Simulation summary

Al3 B2 Ga1 N6 (P31m, no. 157), neutral B monovacancy, cell size N_atoms = 36 / GGA-PBEsol (remark: doubtful) / total spin moment m_s of the cell 3 μB
Al1 Ga1 In2 O6 (P-6m2, no. 187), neutral In monovacancy, cell size N_atoms = 30 / GGA-PBEsol / total spin moment m_s of the cell 2.998 μB / largest single-site spin moment (m_max) 0.295 μB
GeSi2N4 (P21/m), C substituting for N (site 3 of 4), 1 in 16 / WC / total spin moment m_s of the cell 1 μB / largest single-site spin moment (m_max) 0.562 μB
In5 N6 Sc1 (R3, no. 146), N-site C (site 3 of 4), 1 of 12 replaced / r²SCAN / total spin moment m_s of the cell 1 μB / largest single-site spin moment (m_max) 0.364 μB
gallium selenide, Ga-site Ge in a sheet, 1 of 18 replaced / GGA-PBE (remark: doubtful: the moment doesn't fit the electron count, so bands are partly filled on this k-mesh) / total spin moment m_s of the cell 0.500 μB / largest single-site spin moment (m_max) 0.050 μB
Ge7 Si3 (R3m, no. 160), neutral native Si interstitial, cell size N_atoms = 40 / GGA-PBE (remark: doubtful) / total spin moment m_s of the cell 0.222 μB / largest single-site spin moment (m_max) 0.035 μB
Hf1 S2 Se2 Zr1 (P3m1, no. 156), S-site As (next to 3 Hf), +2.4% (0001) epitaxial strain, dopant fraction 1/8 / GGA-PBE (remark: doubtful) / total spin moment m_s of the cell 0.190 μB / largest single-site spin moment (m_max) 0.074 μB
Ge2N2O (Cm), neutral Ge vacancy, 30-atom cell / GGA-PBEsol / total spin moment m_s of the cell 4 μB / largest single-site spin moment (m_max) 0.649 μB